Computed values

| Compound | Space group | System | Method | Result |
|---|---|---|---|---|
| Si4C3Ge | No. 121 | +1% axial strain in the [110] direction | DFT (r2SCAN) | energy relative to the unstrained cell 1.313 meV/atom; uniaxial stress, positive in tension 3.386 GPa |
| ZrTeS4 | No. 10 | under +5.4% shear between [100] and [010] | DFT (LDA) | energy relative to the unstrained cell 2.863 meV/atom; shear stress 0.757 GPa |